Computed values

gaseous SnF(hmds), name: (bis(trimethylsilyl)amido)fluorotin by ωB97X-D3(BJ) => net Hirshfeld charge on the Sn atom 0.51 e, net Hirshfeld charge on the F atom -0.31 e, net Hirshfeld charge on the bis(trimethylsilyl)amide (HMDS) ligand -0.20 e
V_O with added Cl near the a-HfO$_2$/a-InGaZnO$_4$ interface, distance from interface 1 into the amorphous HfO$_2$: 5.7 Å by HSE06 (remark: one site in one model; the defect moves or rebonds away from this site; this method missed its lab check) => isotropic 17O hyperfine parameter at the most spin-polarized atom in charge state +2 -59.6 MHz
e⁻ + SiCl$_3$(bis(trimethylsilyl)amide) → SiCl$_3$ + rearranged bis(trimethylsilyl)amide⁺ + 2 e⁻ in the gas phase, hmds: bis(trimethylsilyl)amido by r²SCAN-D4//ωB97X-D3(BJ) (remark: not checked against measurements) => thermodynamic energy threshold E$_{thr}$ at 0 K 10.19 eV
tetragonal (P42/nmc) ZrO$_2$ co-doped with 6.25 at.% Sr and 12.5 at.% Nb (cation basis), fully relaxed, single Zr$_{26}$Nb$_4$Sr$_2$O$_{64}$ SQS by r²SCAN+rVV10 (remark: not checked against measurements; the tetragonal cell is distorted, and is tetragonal only on average) => Hill-averaged bulk modulus 117 GPa, Hill shear modulus, G$_H$ 41 GPa
LiF(100) surface, ligand transfer F* + In(CH3)3 → CH3* + InF(CH3)2, which hands CH3 to a top Li atom (originally bonded to 5 F), surface area of 1.18 nm² per cell by r²SCAN+rVV10 (remark: this method missed its lab check on barriers; no saddle was found; the ligand ends on another atom) => activation energy E$_a$, referenced to the adsorbed state 3.06 eV
Mn substituting for Sc at the Σ11 (113)[1-10] symmetric tilt grain boundary in L12 Al3Sc, substituting for Sc 1.5 Å from the boundary plane, one solute atom per 1.11 nm² by r2SCAN (remark: not checked against measurements) => impurity segregation energy with respect to a substitutional lattice site in bulk Al$_3$Sc (negative if bound) -0.65 eV
4H-SiC (space group P63mc), Ge on Si's site next to a vacancy of C, on the hexagonal site of Si and the quasi-cubic site of C, net spin 0 μB at charge 0 and 1 μB at charge -1, in a metastable form at charge -1 by HSE06 (remark: such energies were too low in their lab check) => vertical defect-to-conduction-band transition energy, initial charge -1 1.01 eV, vertical emission energy for radiative hole capture at charge state -1 2.13 eV
bare Si(100), with buckled dimers (p(2×2)), surface Si atom (bonded to 3 Si, and to N of the adsorbate; 0.3 Å below the adsorbate-free surface's top heavy atom) beside reacted Ta(NtBu)(NEt2)3 (split into C12H29N3Ta (on Si) and C4H10N (on Si)), coverage 0.42 per nm² by r²SCAN on r²SCAN+rVV10 geometries (remark: other products may be lower) => ground-state Bader charge of Si 0.48 e, Si Bader charge (core-hole state, incl. hole charge) -0.32 e
amorphous Al$_2$O$_3$ surface at a coverage of 7.2 OH per nm², O atom (bonded to C and Ti, and to Al of the surface; O-C 1.44 Å, O-Ti 1.99 Å, O-surface Al 1.89 Å) of intact adsorbed Ti(OiPr)4, coverage 0.45 × 10¹⁴ cm⁻² by HSE06 ΔSCF on r²SCAN+rVV10 geometries (remark: its lab check passed, but had no case like this; one small patch, and a learned potential made the glass; the surface is metastable, as it has a lower form; a bond of the surface opens) => O 1s binding energy (referenced to the vacuum level of the adsorbate-free surface, calibrated to one measured line) 536.84 eV, ΔE$_B$(O 1s) relative to the substrate line 0.85 eV
a-Ta$_2$O$_5$ surface with OH coverage of 4.7 nm⁻², etch step *Ta + *OH + HI(g) → *Ta-I + H2O(g) (HI turning OH into H2O), site Ta initially bonded to O at 1.86, 1.90, 1.93, 1.97, 2.16 and 2.17 Å, 1.27 nm² cell by r²SCAN+rVV10 (remark: one patch of a glass that a learned potential made; the saddle covers only a later part of the step; the surface is metastable, as it has a lower form) => zero-point correction to the activation barrier (from the start of the path) 0.01 eV, transition-state ZPVE relative to that of the separated reactants 0.17 eV
HfO2 (space group Pca21), N on O's site next to Ta on Hf's site, charge +1, spin 1/2, on the O site with 3 Hf at a mean 2.10 Å, about C1 symmetry, nucleus: O with 3 Hf at 2.03 to 2.15 Å, 2.84 Å from the atom with the most spin by HSE06 (remark: the electron may be partly the host's own) => isotropic ¹⁷O hyperfine constant A$_{iso}$ -7.02 MHz, anisotropic ¹⁷O hyperfine coupling constant b (A∥ = a + 2b) -3.20 MHz, oxygen-17 quadrupole coupling constant (QCC) 2.02 MHz, EFG asymmetry (V$_{xx}$ − V$_{yy}$)/V$_{zz}$ 0.77, integrated spin magnetization in the atom's Voronoi volume 0.017 electrons, s-projected spin magnetization within the atom's PAW sphere 0.001 electrons
TaC (space group Fm-3m), interstitial I, I takes a site of C and pushes that atom out, under 1 bar of I2, if no compound forms by r²SCAN+rVV10 on rescaled r²SCAN geometries (remark: not checked against measurements; the small cell strains the interstitial, raising its energy) => common logarithm of the equilibrium I-to-host atom ratio in solid solution at 100 °C -195.0, common logarithm of the equilibrium I-to-host atom ratio in solid solution at 400 °C -110.1, common logarithm of the equilibrium I-to-host atom ratio in solid solution at 800 °C -70.8
AlH$_2$(CH$_3$O)* → AlH(CH$_3$O)* + H* on the Al-terminated D0₂₃ ZrAl$_3$(110) surface by optB88-vdW//rev-vdW-DF2 (remark: this method puts whole depositions too far uphill) => reaction energy for separately adsorbed reactants and products 0.15 eV
GaAs, diffusion of the Se$_\text{As}$-V$_\text{As}$ complex, path: the lowest for long-range travel, charge +2 by PBEsol (remark: the pair may not be bound) => migration barrier 1.97 eV
Hf$_{0.75}$Zr$_{0.25}$O$_2$:Sc (Pca2₁, 12.5% cation-site substitution, 3.12% of O sites vacant for charge balance), 0 GPa, Hf$_{21}$Zr$_7$Sc$_4$O$_{62}$ quasirandom supercell, single configuration, single domain, 1-axis on the long axis, 3-axis on the polarization vector as defined from cubic fluorite by LDA (remark: not checked against measurements; the polar phase is strongly distorted; functionals disagree widely) => e$_{33}$ -0.16 C/m2
an O vacancy near the interface of amorphous SiO2 on β-Ga2O3(010), 2.4 Å into the β-Ga2O3 from interface 1, at a site bonded to 4 Ga, Fermi level at the VBM of β-Ga2O3, against O2 molecules by HISS (remark: one site in one model; not checked against measurements) => E$_f$ (q = +2) -3.58 eV, E$_f$ (q = +1) 0.86 eV, E$_f$ (q = 0) 4.50 eV